Simulation summary

HSE06-D3(BJ)//r2SCAN+rVV10 with a ωB97M-V cluster correction predicts that the reaction O-H* + Ta(OMe)5 → O-Ta(OMe)4* + MeOH (first ligand exchange) on SiO2(101) (α-cristobalite, 4.9 single silanols/nm²) (1.63 nm² cell) (remark: r2SCAN+rVV10 missed its lab check on barriers) has an E_a (from the adsorbed state) of 0.08 eV, a TS energy relative to isolated reactants of -1.40 eV, a reverse activation energy relative to the adsorbed products of 0.66 eV and an effective barrier with desorption included (largest climb from any state to a later one along the reaction path) of 1.04 eV. LAK with a full core hole on r2SCAN geometries predicts that an O atom (neighbours Zn at 1.82 Å (which has 3 O), Zn at 2.00 Å (4 O), Zn at 2.06 Å (4 O), Zn at 2.16 Å (4 O); 2.46 Å from the defect) at an O vacancy (charge +2; the missing O was bonded to 4 Zn; nearest metals Zn at 2.1 Å, Zn at 2.3 Å, Zn at 2.3 Å, Zn at 2.4 Å and Zn at 2.9 Å) in amorphous Ga-Zn oxide (Ga:Zn = 1:5) (1 eV broadening, energy scale calibrated to ZnO's measured peak) (remark: such values missed their lab check; a learned potential made the glass) has an E_onset (O K-edge, σ = 0.25 Mb) of 531.43 eV, an O K-edge XAS centroid (528–548 eV) of 538.56 eV, an E_peak (O K-edge XAS, peak 1 of 5) of 533.1 eV, an O K-edge photoabsorption peak location (no. 2 of 5) of 535.1 eV, an O K-edge absorption peak energy (3rd of 5 peaks) of 537.2 eV and a 4th peak energy in O K-XANES (of 5 peaks) of 541.9 eV.